DFT results

clean GaAs(001) β2(2×4), reaction H2S(g) → SH* + H* (dissociative adsorption; SH goes to the Ga atom and H to the As atom) at a threefold atom at the trench's edge and the dimer atom that it bears (bare Ga and bare As), lateral cell area of 2.55 nm² / r2SCAN+rVV10 / interatomic distance of the newly created S-Ga bond in the reaction product 2.23 angstrom / interatomic distance of the newly created H-As bond in the reaction product 1.51 angstrom